Within PBE0-D3(BJ), gaseous ZrCp2(OiPr)2 is found to have a d_min(Zr-C), central atom to ligand of 2.542 Å, a d_max(Zr-C), center to ligand of 2.567 Å, a r(Zr-O) between the central atom and the ligand of 1.955 Å, an IAO partial charge of the central Zr atom of 1.45 e and an atoms-in-molecules (AIM) charge of the central Zr atom of 2.36 e.
the gas-phase ion-pair formation e⁻ + tBu-amd → CH3C(N)NC(CH3)3⁻ + tBu⁺ + e⁻ (parent molecule: the neutral radical of the N,N'-di-tert-butylacetamidinato ligand) was studied in r2SCAN-D4//ωB97X-D3(BJ) (remark: not checked against measurements), where its thermochemical threshold at 0 K equals 7.39 eV.
the gas-phase dissociation Rh(hfac)(C2H4)⁻ → Rh(hfac)⁻ + C2H4 (hfac: hexafluoroacetylacetonato) was studied in ωB97M-V//ωB97X-D3(BJ) (remark: not checked against measurements; spin-contaminated), where its 0 K dissociation energy equals 1.95 eV.
splitting of SiHCH3* into co-products CH3* and SiH* on the (110) face of molybdenum was studied in RPBE//rev-vdW-DF2 (remark: not checked against measurements), where its reaction energy at infinite separation of the adsorbed species equals 0.23 eV.